crystal & space group & case & method & remark & result \\
\hline
cubic strontium chloride & - & on the lattice of BaCl2 & RPBE & - & hole conductivity effective mass (directional harmonic mean) 1.429 m_0 \\
GaAl2BN4 & Pm & - & DFT (PBE) & - & hole conductivity effective mass (directional harmonic mean) 0.691 m_0 \\
Mg2GeSnN4 & Pc & +2% biaxial strain in the (001) plane, other dimensions held & DFT (PBE) & - & hole conductivity effective mass (directional harmonic mean) 0.508 m_0; strain energy E$_{s}$ 9.351 meV per atom; mean biaxial stress (tension positive) 5.651 GPa \\
SbI3 & - & sheet & DFT-LDA & - & hole conductivity effective mass (directional harmonic mean) 1.092 m_0 \\
K3Cu3As2 & R-3m & +1.5% biaxial strain in the (0001) plane & r2SCAN meta-GGA & doubtful & hole conductivity effective mass (directional harmonic mean) 1.089 m_0 \\
Ge$_{2}$SiN$_{4}$ & Cc & +3% biaxial strain in the (100) plane, other dimensions held & DFT (PBEsol) & doubtful & hole conductivity effective mass (directional harmonic mean) 1.429 m_0; strain energy E$_{s}$ 29.66 meV per atom \\
TiNiGe half-Heusler & - & - & r2SCAN meta-GGA & - & hole conductivity effective mass (directional harmonic mean) 0.800 m_0; modulus of rigidity (Hill average) 94.38 GPa; Hill Young's modulus E$_{H}$ 237.2 GPa; elastic constant C$_{11}$ 271.2 GPa; elastic constant C$_{12}$ 108.0 GPa \\
Li8PbO6 & R-3 & at 2.5 GPa & DFT (PBEsol) & doubtful & hole conductivity effective mass (directional harmonic mean) 1.465 m_0 \\
BaPbTi$_{2}$O$_{6}$ & Pmm2 & -1.5% biaxial strain in the (001) plane & DFT (PBE) & - & hole conductivity effective mass (directional harmonic mean) 0.847 m_0 \\
ordered Sn$_{0.0625}$Si$_{0.4375}$Ge$_{0.5}$ & Cm & +1.2% biaxial strain in the (100) plane & GFN1-xTB (tight binding) & - & hole conductivity effective mass (directional harmonic mean) 0.182 m_0; strain energy E$_{s}$ 3.114 meV per atom; mean biaxial stress (tension positive) 1.724 GPa \\
SnSi$_{2}$C$_{3}$ & I$\bar{4}$m2 & +2.4% biaxial strain in the (001) plane, other dimensions held & SCAN & - & hole conductivity effective mass (directional harmonic mean) 0.407 m_0; strain energy E$_{s}$ 18.75 meV per atom; mean biaxial stress (tension positive) 9.928 GPa \\
InGa2N3 & R3 & -2.4% biaxial strain in the (0001) plane & DFT (PBE) & - & hole conductivity effective mass (directional harmonic mean) 0.264 m_0; strain energy E$_{s}$ 16.22 meV per atom; mean biaxial stress (tension positive) -8.370 GPa \\
Si$_{2}$CGe & I$\bar{4}$2d & +1% biaxial strain in the (001) plane & GLLB-SC & - & hole conductivity effective mass (directional harmonic mean) 0.559 m_0 \\
Sn$_{3}$PO$_{4}$F$_{3}$ & R3 & - & DFT (PBEsol) & doubtful & hole conductivity effective mass (directional harmonic mean) 4.360 m_0 \\
ordered Hg$_{0.25}$Zn$_{0.75}$Te & Amm2 & -3% uniaxial strain along [010] & DFT (PBEsol) & - & hole conductivity effective mass (directional harmonic mean) 0.129 m_0; strain energy E$_{s}$ 5.101 meV per atom; longitudinal stress in uniaxial tension (+) or compression (−) -1.813 GPa \\
MgCd2HgTe4 & Amm2 & - & DFT (PBE) & - & hole conductivity effective mass (directional harmonic mean) 0.104 m_0; modulus of rigidity (Hill average) 12.94 GPa; Hill Young's modulus E$_{H}$ 34.54 GPa \\
CaMgCl$_{4}$ & C2/m & C2/m order with 50% unlike pairs & DFT-LDA & - & hole conductivity effective mass (directional harmonic mean) 1.242 m_0 \\
yttrium(III) oxide (Y$_{2}$O$_{3}$) & R$\bar{3}$c & -2.4% biaxial strain in the (11-20) plane & DFT (PBE) & doubtful & hole conductivity effective mass (directional harmonic mean) 1.721 m_0 \\
cesium thallium trichloride (CsTlCl$_{3}$) & Fm$\bar{3}$m & -2% biaxial strain in the (001) plane & DFT (PBEsol) & - & hole conductivity effective mass (directional harmonic mean) 0.487 m_0; strain energy E$_{s}$ 5.222 meV per atom; mean biaxial stress (tension positive) -1.123 GPa \\
Mg$_{2}$GaAl$_{3}$O$_{8}$ & C2/m & -2.4% biaxial strain in the (100) plane & DFT (PBE) & doubtful & hole conductivity effective mass (directional harmonic mean) 1.642 m_0 \\
PbHgS$_{2}$ & P3m1 & - & mBJ & - & hole conductivity effective mass (directional harmonic mean) 0.805 m_0 \\
SrPbAsBr & Pmm2 & - & r²SCAN+rVV10 & - & hole conductivity effective mass (directional harmonic mean) 0.849 m_0 \\
ordered Ga$_{0.75}$Al$_{0.25}$P & Pmm2 & -1% uniaxial strain along [001] & PBE+D3(BJ) & - & hole conductivity effective mass (directional harmonic mean) 0.254 m_0; strain energy E$_{s}$ 0.584 meV per atom; longitudinal stress in uniaxial tension (+) or compression (−) -0.876 GPa \\
YScGa$_{2}$N$_{4}$ & Cm & on the lattice of YScAl2N4 & DFT (PBE) & - & hole conductivity effective mass (directional harmonic mean) 0.642 m_0 \\